HSE run on Mg2PdSn2 (space group I41/amd), (001) surface, 4.9 Å film (remark: doubtful: it includes the strain energy of another functional's geometry) finished: surface energy = 0.83 J/m²
MACE-MPA-0 (machine-learned potential) run on tetragonal TiNbZn2 (space group P4/mmm, No. 123), neutral V_Zn defect, 32 atoms per supercell, pure elements as reference finished: formation energy = 2.20 eV
r²SCAN run on tetragonal ZnAl (space group P4/nmm, No. 129), neutral V_Zn defect, 32-atom supercell (remark: doubtful) finished: density of states within about 0.4 eV of the Fermi level = 0.338 states/eV per atom
PBEsol+DMFT run on trigonal Mg6Ir2Rh (space group P-3m1, No. 164) finished: calculated band gap = 0.00 eV
r2SCAN+SOC run on monoclinic Au5Ag2Cu (space group C2/m, No. 12), neutral V_Cu defect, 32-atom supercell finished: density of states within about 0.4 eV of the Fermi level = 0.278 states/eV per atom
vdW-DF2 run on tetragonal Y2SiS (space group I4_1/amd, No. 141) finished: density of states within about 0.4 eV of the Fermi level = 0.249 states/eV per atom
GGA-PBEsol run on monoclinic Ba8Ga3FeSe4 (space group Cm, No. 8) finished: volume = 35.4 Å³ per atom
GGA-PBEsol run on tetragonal Ag2GaSnSe4 (space group I-4, No. 82) finished: density of states within about 0.4 eV of the Fermi level = 0.303 states/eV per atom
r²SCAN run on hexagonal YCo3Ga2 (space group P6/mmm, No. 191), neutral Ga_i defect, 36 atoms per supercell, pure elements as reference (remark: doubtful) finished: formation energy = 1.12 eV
optB88-vdW run on rhombohedral HfTi7C4N4 (space group R3m, No. 160) (remark: doubtful: it includes the strain energy of another functional's geometry) finished: formation energy = -1.49 eV per atom
vdW-DF-cx run on IrSbTe (space group P213), (001) surface, 12.8 Å film finished: electron affinity = 4.63 eV
HSE run on Mg7BeC16 (space group Cm), close pair finished: shortest distance between the two Be atoms = 2.802 Å
r2SCAN+SOC run on tetragonal Sr2Zn4AlGe3 (space group P-4m2, No. 115), neutral Al_Zn defect (site 1 of 3), 30 atoms per supercell, pure elements as reference (remark: doubtful: it includes the strain energy of another functional's geometry) finished: formation energy = 0.03 eV
PET-OMat-S+D3(BJ) (machine-learned potential) run on orthorhombic Al4NP3 (space group Amm2, No. 38), neutral V_P defect (site 1 of 2), 32 atoms per supercell, pure elements as reference finished: formation energy = 2.56 eV
PET-OMAD-S (machine-learned potential) run on trigonal Pt3GeBi5 (space group P31m, No. 157) (remark: without LO-TO splitting) finished: highest zone-center phonon frequency = 213 cm⁻¹
GGA-PBEsol run on SiO2 (space group P21/c), Ga substituting for Si (site 3 of 4), 1 in 16 finished: substitution energy = 5.88 eV
DFT-LDA run on tetragonal Ca4Pd3Sb8 (space group P-4m2, No. 115), Cd_Pd defect (site 2 of 3), substituted fraction x = 1/6 (remark: doubtful: it includes the strain energy of another functional's geometry) finished: substitution energy = 0.97 eV
r2SCANh run on trigonal SrBPO5 (space group P3_1, No. 144), Sb_P defect, substituted fraction x = 1/9 (remark: doubtful: the cell isn't fully relaxed) finished: calculated widest gap near the Fermi level = 5.116 eV, calculated gap between filled and empty levels = 5.116 eV
HSE run on monoclinic Mg4SnSiO8 (space group C2/m, No. 12), neutral V_O defect (next to 3 Mg and 1 Si), 28 atoms per supercell, pure elements as reference finished: formation energy = 6.53 eV
r²SCAN run on orthorhombic HfPtSi2 (space group Pmn2_1, No. 31) finished: volume = 15.4 Å³ per atom
PET-OMAD-S (machine-learned potential) run on orthorhombic Sc2Ru3In (space group Cmmm, No. 65) finished: shear modulus (Hill average) = 63.18 GPa, Young's modulus (Hill average) = 166.7 GPa, Poisson's ratio (Hill average) = 0.319, longitudinal speed of sound in a polycrystal = 5.197 km/s, transverse speed of sound in a polycrystal = 2.678 km/s, elastic Debye temperature = 354.6 K
MS-B86bl run on hexagonal CaLa2Ag3Au3 (space group P-62m, No. 189) (remark: doubtful: it includes the strain energy of another functional's geometry) finished: formation energy = -0.57 eV per atom
DFT-LDA run on HgGa2Se2 (space group C2/m), (010) surface, 9.3 Å film (remark: doubtful: it includes the strain energy of another functional's geometry) finished: surface energy = 0.58 J/m²
GGA-PBEsol run on rhombohedral Pt2NiSi4 (space group R-3m, No. 166) finished: volume = 14.8 Å³ per atom
GGA-PBEsol run on ilmenite CdSnO3 (space group R-3, No. 148), neutral Cd_Sn defect, 40 atoms per supercell, pure elements as reference finished: formation energy = 5.09 eV
LAK run on orthorhombic Y3AlInN5 (space group Imm2, No. 44) finished: mean electron effective mass = 0.38 electron masses
AM05 run on trigonal Ge2Si5C (space group P3m1, No. 156), Ga_Si defect (site 3 of 5), 5% Ga substitution finished: density of states within about 0.4 eV of the Fermi level = 0.108 states/eV per atom
mBEEF run on B2 PdAl (space group Pm-3m, No. 221), Ge_Al defect, substituted fraction x = 1/16 finished: substitution energy = 1.67 eV
GGA-PBEsol run on rhombohedral In2Al5P2As5 (space group R3m, No. 160) finished: bulk modulus = 70 GPa
MS1 run on monoclinic GaAlSSe2 (space group Cc, No. 9) finished: hole mass (harmonic mean over directions) = 0.643 m_e
MGGAC run on rhombohedral CaMgAu2(10-10) (space group R-3m, No. 166), 9.4 Å slab finished: calculated band gap = 0.00 eV
r2SCAN+SOC run on rhombohedral Sc4Pd2NiZn (space group R-3m, No. 166) finished: density of states within about 0.4 eV of the Fermi level = 0.665 states/eV per atom